{"formula": "capture of a free electron by vapor-phase Ni(CO)3(PF3) with dissociation to Ni(CO)2(PF3)⁻ + CO", "xc": "PBE0-D3(BJ)//ωB97X-D3(BJ)", "remark": "not checked against measurements", "0 K thermochemical limit for the reaction [eV]": -0.13}
{"formula": "the gas-phase dissociative ionization e⁻ + SO2(OH) → SO2⁺ + OH + 2 e⁻", "xc": "CCSD(T)//ωB97X-D3(BJ)", "remark": "not checked against measurements", "0 K thermochemical limit for the reaction [eV]": 13.38}
{"formula": "gas-phase dissociative electron attachment e⁻ + SiMe2(OSiMe3)2 → (CH3)3SiOSi(CH3)OSi(CH3)3⁻ + CH3", "case": "parent molecule: octamethyltrisiloxane", "xc": "PBE0-D3(BJ)//ωB97X-D3(BJ)", "remark": "not checked against measurements", "0 K thermochemical limit for the reaction [eV]": 2.83}
{"formula": "dissociative (e,2e) reaction of gas-phase IF2 leading to neutral IF and the F⁺ ion", "xc": "r2SCAN-D4//ωB97X-D3(BJ)", "remark": "not checked against measurements", "0 K thermochemical limit for the reaction [eV]": 19.92}
{"formula": "gas-phase DI process e⁻ + IrO(OH) → 2e⁻ + IrO⁺ + OH", "xc": "ωB97M-V//ωB97X-D3(BJ)", "remark": "not checked against measurements", "0 K thermochemical limit for the reaction [eV]": 13.74}
{"formula": "the gas-phase dissociative electron attachment e⁻ + Ni(MeCp)(allyl) → Ni(allyl) + MeCp⁻", "xc": "r2SCAN-D4//ωB97X-D3(BJ)", "remark": "not checked against measurements", "0 K thermochemical limit for the reaction [eV]": 2.64}
{"formula": "the gas-phase ion-pair formation e⁻ + BCl2(NEtMe) → BCl(NEtMe)⁺ + Cl⁻ + e⁻", "xc": "r2SCAN-D4//ωB97X-D3(BJ)", "remark": "not checked against measurements", "0 K thermochemical limit for the reaction [eV]": 7.81}
{"formula": "gas-phase ion-pair formation e⁻ + Ru(EtCp)Me(CO) → RuMe(CO)⁺ + EtCp⁻ + e⁻", "xc": "r2SCAN-D4//ωB97X-D3(BJ)", "remark": "not checked against measurements", "0 K thermochemical limit for the reaction [eV]": 9.63}
{"formula": "InHF⁺ formation from gas-phase InH2F (e⁻ + InH2F → InHF⁺ + H + 2e⁻)", "xc": "CCSD(T)//ωB97X-D3(BJ)", "remark": "not checked against measurements", "0 K thermochemical limit for the reaction [eV]": 10.63}
{"formula": "the gas-phase dissociative ionization e⁻ + Ge(NHMe)(NEtMe) → Ge(NEtMe) + NHMe⁺ (rearranged) + 2 e⁻", "xc": "ωB97M-V//ωB97X-D3(BJ)", "remark": "not checked against measurements", "0 K thermochemical limit for the reaction [eV]": 9.22}
{"formula": "gas-phase dissociative electron attachment e⁻ + MeCHO → HCO + CH3⁻", "case": "parent molecule: acetaldehyde", "xc": "PBE0-D3(BJ)//ωB97X-D3(BJ)", "remark": "not checked against measurements", "0 K thermochemical limit for the reaction [eV]": 3.63}
{"formula": "gas-phase dissociative ionization e⁻ + NMe2 → MeN=CH2 + H⁺ + 2 e⁻", "case": "parent molecule: dimethylaminyl radical", "xc": "PBE0-D3(BJ)//ωB97X-D3(BJ)", "remark": "not checked against measurements", "0 K thermochemical limit for the reaction [eV]": 15.20}
{"formula": "gas-phase dissociative ionization e⁻ + AlMe3(thf) → AlMe2(thf)⁺ + CH3 + 2 e⁻", "case": "thf: tetrahydrofuran", "xc": "PBE0-D3(BJ)//ωB97X-D3(BJ)", "remark": "not checked against measurements", "0 K thermochemical limit for the reaction [eV]": 8.06}
{"formula": "gas-phase dissociative electron attachment e⁻ + InMe2(OMe) → InMe2⁻ + OCH3", "xc": "r2SCAN-D4//ωB97X-D3(BJ)", "remark": "not checked against measurements", "0 K thermochemical limit for the reaction [eV]": 1.99}
{"formula": "gas-phase dissociative electron attachment e⁻ + Y(vinyl)Cl2 → Y(vinyl)Cl + Cl⁻", "xc": "r2SCAN-D4//ωB97X-D3(BJ)", "remark": "not checked against measurements", "0 K thermochemical limit for the reaction [eV]": 1.81}
{"formula": "the gas-phase dissociative ionization e⁻ + Ir(CO)(N2) → Ir(N2)⁺ + CO + 2 e⁻", "xc": "r2SCAN-D4//ωB97X-D3(BJ)", "remark": "not checked against measurements", "0 K thermochemical limit for the reaction [eV]": 11.66}